Computed values

compound  space group  system  method  result
InTe  -  nanosheet, +0.5% in-plane uniaxial strain perpendicular to the shortest lattice vector  SevenNet-0 (machine-learned potential)  strain energy per atom 0.091 meV per atom; 2D uniaxial stress σ (positive in tension) 0.137 N/m
tetragonal SrTiO<sub>3</sub>  -  -1% [001] uniaxial strain  DFT-PBEsol  strain energy per atom 1.075 meV per atom; σ<sub>uniaxial</sub> (tensile > 0) -2.881 GPa
MgHg<sub>4</sub>S<sub>5</sub>  I-4, #82  +3% [110] uniaxial strain  PET-MAD-S 1.6+D3(BJ) (machine-learned potential)  strain energy per atom 1.810 meV per atom; σ<sub>uniaxial</sub> (tensile > 0) 0.864 GPa
MgCd<sub>2</sub>ZnO<sub>4</sub>  P3m1, #156  biaxial ε<sub>∥</sub> = +2.4%, (10-10) plane  DFT-PBEsol  strain energy per atom 6.867 meV per atom; mean in-plane stress (negative in compression) 3.471 GPa
InGa2As3  Imm2  +1% biaxial strain in the (010) plane  DFT-r2SCAN  strain energy per atom 2.144 meV per atom; mean in-plane stress (negative in compression) 1.384 GPa
TiSnS<sub>4</sub>  P3m1, #156  -2.25% [11-20] uniaxial strain  SevenNet-0+D3(BJ) (machine-learned potential)  strain energy per atom 3.400 meV per atom; σ<sub>uniaxial</sub> (tensile > 0) -2.404 GPa
TiSTe  -  nanosheet, +3% uniaxial strain along the shortest lattice vector, other dimensions fixed  PET-OMat-S (machine-learned potential)  strain energy per atom 4.640 meV per atom; 2D uniaxial stress σ (positive in tension) 1.370 N/m
InGa2AlSb4  R3m  +3% uniaxial strain along [0001], other dimensions held  DFT-PBEsol  strain energy per atom 7.773 meV per atom; σ<sub>uniaxial</sub> (tensile > 0) 2.748 GPa
Cu<sub>2</sub>InAl<sub>3</sub>  Fmm2, #42  sheared by +0.75% between the [001] and [010] axes  PET-OMat-S (machine-learned potential)  strain energy per atom 0.045 meV per atom; σ<sub>shear</sub> 0.143 GPa
wurtzite InAs  P6<sub>3</sub>mc, #186  biaxial ε<sub>∥</sub> = -0.5%, (0001) plane  SevenNet-0 (machine-learned potential)  strain energy per atom 0.331 meV per atom; mean in-plane stress (negative in compression) -0.365 GPa
cubic BaTiO<sub>3</sub>  -  -1.6% [110] uniaxial strain  rigid-ion Morse (force field)  strain energy per atom 2.472 meV per atom; σ<sub>uniaxial</sub> (tensile > 0) -3.907 GPa
KNbSe<sub>2</sub>  P6<sub>3</sub>/mmc, #194  biaxial ε<sub>∥</sub> = -2%, (0001) plane  DFT-PBE  strain energy per atom 8.248 meV per atom; mean in-plane stress (negative in compression) -2.800 GPa